r2SCAN meta-GGA gives PbB5O7F3 (Cmc21) a mean Bader basin volume (Pb) of 20.4 Å³, a mean Bader basin volume (B) of 1.3 Å³, a mean Bader basin volume (O) of 14.9 Å³ and a mean Bader basin volume (F) of 15.5 Å³.
r2SCAN meta-GGA predicts that Ba2PdAu3Sn4 (P-4m2, no. 115) has a mean Bader basin volume (Ba) of 26.9 Å³, a mean Bader basin volume (Pd) of 23.7 Å³, a mean Bader basin volume (Au) of 28.1 Å³ and a mean Bader basin volume (Sn) of 24.3 Å³.
r2SCAN meta-GGA gives CaNi2P2 (P4/nmm) a mean Bader basin volume (Ca) of 12.0 Å³, a mean Bader basin volume (Ni) of 12.4 Å³ and a mean Bader basin volume (P) of 17.4 Å³.
r2SCAN meta-GGA predicts that TiVMo3 (Cmcm, no. 63) has a mean Bader basin volume (Ti) of 10.3 Å³, a mean Bader basin volume (V) of 11.0 Å³ and a mean Bader basin volume (Mo) of 18.1 Å³.
r2SCAN+rVV10 gives stannite-type Cu2HgGeTe4 a mean Bader basin volume (Cu) of 16.9 Å³, a mean Bader basin volume (Hg) of 28.7 Å³, a mean Bader basin volume (Ge) of 21.3 Å³ and a mean Bader basin volume (Te) of 35.4 Å³.
r2SCAN meta-GGA gives Ca3Rh2H (C2/c, no. 15) a mean Bader basin volume (Ca) of 15.1 Å³, a mean Bader basin volume (Rh) of 33.8 Å³ and a mean Bader basin volume (H) of 6.5 Å³.
r2SCAN meta-GGA gives Ba4Al3Si5 (P-6m2, no. 187) a mean Bader basin volume (Ba) of 28.9 Å³, a mean Bader basin volume (Al) of 15.0 Å³ and a mean Bader basin volume (Si) of 33.3 Å³.
r2SCAN+U predicts that VP4O12 (C2/c, no. 15) has a mean Bader basin volume (V) of 6.9 Å³, a mean Bader basin volume (P) of 2.9 Å³ and a mean Bader basin volume (O) of 16.2 Å³.
r2SCAN+rVV10 predicts that KLiZrCl6 (P-31c) has a mean Bader basin volume (K) of 21.6 Å³, a mean Bader basin volume (Li) of 3.6 Å³, a mean Bader basin volume (Zr) of 11.6 Å³ and a mean Bader basin volume (Cl) of 33.9 Å³.
r2SCAN meta-GGA gives Zr3Mn (Immm, no. 71) a mean Bader basin volume (Zr) of 20.9 Å³ and a mean Bader basin volume (Mn) of 22.8 Å³.
r2SCAN+rVV10 predicts that 3R-MoSeS (R3m) has a mean Bader basin volume (Mo) of 13.1 Å³, a mean Bader basin volume (Se) of 23.1 Å³ and a mean Bader basin volume (S) of 21.4 Å³.
r2SCAN+rVV10 predicts that Eu3Ga2As4 (C2/c, no. 15) has a mean Bader basin volume (Eu) of 21.4 Å³, a mean Bader basin volume (Ga) of 16.4 Å³ and a mean Bader basin volume (As) of 32.5 Å³.
r2SCAN+rVV10 gives C10H8F5O4Re (P-1, no. 2) a mean Bader basin volume (Re) of 10.0 Å³, a mean Bader basin volume (H) of 6.4 Å³, a mean Bader basin volume (C) of 8.3 Å³, a mean Bader basin volume (O) of 14.0 Å³ and a mean Bader basin volume (F) of 14.8 Å³.
r2SCAN+rVV10 predicts that C18H30N8NiO10 (P-1) has a mean Bader basin volume (Ni) of 8.9 Å³, a mean Bader basin volume (C) of 8.6 Å³, a mean Bader basin volume (O) of 16.4 Å³, a mean Bader basin volume (N) of 14.2 Å³ and a mean Bader basin volume (H) of 4.1 Å³.
r2SCAN+rVV10 gives K2PbSnS4 (Pmn21, no. 31) a mean Bader basin volume (K) of 22.2 Å³, a mean Bader basin volume (Pb) of 31.8 Å³, a mean Bader basin volume (Sn) of 18.9 Å³ and a mean Bader basin volume (S) of 37.7 Å³.
r2SCAN meta-GGA predicts that La3Fe4Si4 (I-43m, no. 217) has a mean Bader basin volume (La) of 22.0 Å³, a mean Bader basin volume (Fe) of 13.7 Å³ and a mean Bader basin volume (Si) of 21.8 Å³.
r2SCAN meta-GGA predicts that SrCa2YAu4 (R-3m, no. 166) has a mean Bader basin volume (Sr) of 18.8 Å³, a mean Bader basin volume (Ca) of 13.9 Å³, a mean Bader basin volume (Y) of 15.7 Å³ and a mean Bader basin volume (Au) of 33.0 Å³.
r2SCAN meta-GGA predicts that Hf2ZrNiPd3As4 (Pm) has a mean Bader basin volume (Hf) of 13.9 Å³, a mean Bader basin volume (Zr) of 13.6 Å³, a mean Bader basin volume (Ni) of 13.1 Å³, a mean Bader basin volume (Pd) of 18.3 Å³ and a mean Bader basin volume (As) of 21.0 Å³.
r2SCAN meta-GGA predicts that Ca2PtZn4Ge3 (P-4m2, no. 115) has a mean Bader basin volume (Ca) of 14.0 Å³, a mean Bader basin volume (Pt) of 24.8 Å³, a mean Bader basin volume (Zn) of 15.6 Å³ and a mean Bader basin volume (Ge) of 23.4 Å³.
r2SCAN+rVV10 predicts that K4ZnAs2 (R-3m, no. 166) has a mean Bader basin volume (K) of 26.0 Å³, a mean Bader basin volume (Zn) of 29.6 Å³ and a mean Bader basin volume (As) of 55.0 Å³.
r2SCAN+rVV10 predicts that SrLa4Bi5 (Immm, no. 71) has a mean Bader basin volume (Sr) of 21.1 Å³, a mean Bader basin volume (La) of 25.4 Å³ and a mean Bader basin volume (Bi) of 49.1 Å³.
r2SCAN meta-GGA predicts that elpasolite Cs2NaEuF6 has a mean Bader basin volume (Cs) of 33.3 Å³, a mean Bader basin volume (Na) of 8.2 Å³, a mean Bader basin volume (Eu) of 14.7 Å³ and a mean Bader basin volume (F) of 16.5 Å³.
r2SCAN meta-GGA gives CeEuN2 (R-3m, no. 166) a mean Bader basin volume (Ce) of 17.1 Å³, a mean Bader basin volume (Eu) of 17.8 Å³ and a mean Bader basin volume (N) of 15.3 Å³.
r2SCAN meta-GGA predicts that BaIrGe3 (I4mm) has a mean Bader basin volume (Ba) of 23.8 Å³, a mean Bader basin volume (Ir) of 23.9 Å³ and a mean Bader basin volume (Ge) of 19.6 Å³.
r2SCAN meta-GGA predicts that La2AgZn4Al3 (P-4m2) has a mean Bader basin volume (La) of 23.4 Å³, a mean Bader basin volume (Ag) of 22.4 Å³, a mean Bader basin volume (Zn) of 21.7 Å³ and a mean Bader basin volume (Al) of 15.5 Å³.
r2SCAN meta-GGA gives ZrCuAgAl (F-43m, no. 216) a mean Bader basin volume (Zr) of 14.2 Å³, a mean Bader basin volume (Cu) of 17.6 Å³, a mean Bader basin volume (Ag) of 21.6 Å³ and a mean Bader basin volume (Al) of 12.7 Å³.
r2SCAN meta-GGA gives CaAc2B10O19 (C2, no. 5) a mean Bader basin volume (Ca) of 12.4 Å³, a mean Bader basin volume (Ac) of 20.7 Å³, a mean Bader basin volume (B) of 1.3 Å³ and a mean Bader basin volume (O) of 14.2 Å³.
r2SCAN+rVV10 predicts that Ba2IrSnN (P4/mmm, no. 123) has a mean Bader basin volume (Ba) of 26.7 Å³, a mean Bader basin volume (Ir) of 28.1 Å³, a mean Bader basin volume (Sn) of 40.4 Å³ and a mean Bader basin volume (N) of 13.1 Å³.
r2SCAN+rVV10 gives BaScSe3 (C2/m) a mean Bader basin volume (Ba) of 28.7 Å³, a mean Bader basin volume (Sc) of 11.2 Å³ and a mean Bader basin volume (Se) of 35.3 Å³.
r2SCAN+rVV10 predicts that VMoSe2S2 (P-6m2, no. 187) has a mean Bader basin volume (V) of 9.1 Å³, a mean Bader basin volume (Mo) of 13.5 Å³, a mean Bader basin volume (Se) of 23.3 Å³ and a mean Bader basin volume (S) of 22.9 Å³.
r2SCAN meta-GGA predicts that TiCrGaC (P63mc, no. 186) has a mean Bader basin volume (Ti) of 9.4 Å³, a mean Bader basin volume (Cr) of 10.0 Å³, a mean Bader basin volume (Ga) of 19.2 Å³ and a mean Bader basin volume (C) of 11.2 Å³.
r2SCAN meta-GGA gives DyNiIn2 (Cmcm, no. 63) a mean Bader basin volume (Dy) of 18.0 Å³, a mean Bader basin volume (Ni) of 17.6 Å³ and a mean Bader basin volume (In) of 23.1 Å³.